Calculated properties

Within r2SCAN+U, Ca3 Co2 O7 (space group Cmc2₁) is found to have a C11 of 264 GPa, a C12 of 126 GPa, a C13 of 114 GPa, a C22 of 196 GPa, a C23 of 111 GPa and a C33 of 201 GPa. C5 Ta2 Zr3 (space group R3̄m) was studied in r2SCAN, where its C11 equals 537 GPa, its C12 equals 131 GPa, its C13 equals 148 GPa, its C33 equals 525 GPa, its C44 equals 216 GPa and its C14 equals 20.5 GPa. Au1 Pd6 Zn2 (space group Fmmm) was studied in r2SCAN, where its C44 equals 86.9 GPa, its C55 equals 38.8 GPa and its C66 equals 91.6 GPa. Within r2SCAN, Cu1 Se7 Si1 Tb3 (space group P6₃) is found to have a C11 of 113 GPa, a C12 of 38.2 GPa, a C13 of 47.3 GPa, a C33 of 73.4 GPa and a C44 of 33.1 GPa. Within r2SCAN+rVV10, C₁₄H₁₈CdO₁₂S₂ (space group P1̄) is found to have a C44 of 9.1 GPa, a C55 of 10.2 GPa, a C66 of 6.6 GPa, a C14 of -5.0 GPa, a C15 of 8.0 GPa and a C16 of -0.3 GPa. Within r2SCAN+U+rVV10, Cl7 Mo2 O2 Tl1 (space group P1̄) is found to have a C11 of 29.4 GPa, a C12 of 8.2 GPa, a C13 of 14.4 GPa, a C22 of 35.8 GPa, a C23 of 14.3 GPa and a C33 of 28.9 GPa. Mn6 Ti5 V1 (space group Immm) was studied in r2SCAN, where its C44 equals 52.3 GPa, its C55 equals 73.1 GPa and its C66 equals 50.0 GPa. Ag2 Ba2 Cu1 F14 Mg1 (space group C2/c) was studied in r2SCAN, where its C46 equals 9.0 GPa. GaTaO₄ (gallium tantalate) (space group C2/m) was studied in r2SCAN, where its C46 equals -13.0 GPa. Mg1 O18 Sr6 W4 (space group P1) was studied in r2SCAN+U, where its C11 equals 165 GPa, its C12 equals 63.6 GPa, its C13 equals 73.0 GPa, its C22 equals 146 GPa, its C23 equals 64.2 GPa and its C33 equals 111 GPa. Within r2SCAN, K4 O12 Pb1 U3 (space group Im3̄m) is found to have a C11 of 222 GPa, a C12 of 45.8 GPa and a C44 of 26.7 GPa. Within r2SCAN, Cu2 In2 Sn1 (space group C2/c) is found to have a C44 of 32.5 GPa, a C55 of 40.5 GPa, a C66 of 30.2 GPa, a C15 of 14.5 GPa, a C25 of 0.7 GPa and a C35 of 10.0 GPa. Ir1 Mg2 P1 (space group Amm2) was studied in r2SCAN, where its C44 equals 34.5 GPa, its C55 equals 38.5 GPa and its C66 equals 41.0 GPa. Ag1 Ca4 Zn1 (space group P4/mmm) was studied in r2SCAN, where its C11 equals 49.1 GPa, its C12 equals 15.6 GPa, its C13 equals 18.8 GPa, its C33 equals 40.4 GPa, its C44 equals 14.6 GPa and its C66 equals 12.8 GPa. Within r2SCAN, In1 Pd4 Sc3 (space group R3̄m) is found to have a C11 of 187 GPa, a C12 of 97.9 GPa, a C13 of 90.2 GPa, a C33 of 187 GPa, a C44 of 35.4 GPa and a C14 of -10.3 GPa. Ca1 N1 O1 Y1 (space group P4/mmm) was studied in r2SCAN, where its C11 equals 295 GPa, its C12 equals 75.5 GPa, its C13 equals 69.3 GPa, its C33 equals 270 GPa, its C44 equals 103 GPa and its C66 equals 108 GPa. Within r2SCAN, La6MgCo2 (space group C2/m) is found to have a C44 of 22.0 GPa, a C55 of 17.1 GPa, a C66 of 24.0 GPa, a C15 of -5.5 GPa, a C25 of 5.9 GPa and a C35 of 3.4 GPa. Within r2SCAN, Pd1 Pt1 Sc1 Y1 (space group Amm2) is found to have a C11 of 156 GPa, a C12 of 87.2 GPa, a C13 of 99.8 GPa, a C22 of 125 GPa, a C23 of 77.5 GPa and a C33 of 175 GPa. Within r2SCAN, Mg1 Pt5 Te1 (space group P4/mmm) is found to have a C11 of 253 GPa, a C12 of 142 GPa, a C13 of 152 GPa, a C33 of 240 GPa, a C44 of 69.6 GPa and a C66 of 95.0 GPa. Bi1 Sb1 Sc2 Zr2 (space group I4mm) was studied in r2SCAN, where its C11 equals 111 GPa, its C12 equals 69.2 GPa, its C13 equals 55.1 GPa, its C33 equals 168 GPa, its C44 equals 39.2 GPa and its C66 equals 52.8 GPa. Within r2SCAN, Cu1 S2 Se2 V2 (space group F4̄3m) is found to have a C11 of 131 GPa, a C12 of 70.4 GPa and a C44 of 43.7 GPa. Within r2SCAN, Cr30 P19 Zr2 (space group P6̄) is found to have a C11 of 229 GPa, a C12 of 29.0 GPa, a C13 of 67.4 GPa, a C33 of 251 GPa and a C44 of 118 GPa. FeInCr2O8 (space group C2/m) was studied in r2SCAN+U, where its C46 equals 0.0 GPa. Ti6Pd5Al (space group Immm) was studied in r2SCAN, where its C44 equals 81.2 GPa, its C55 equals 88.8 GPa and its C66 equals 82.6 GPa.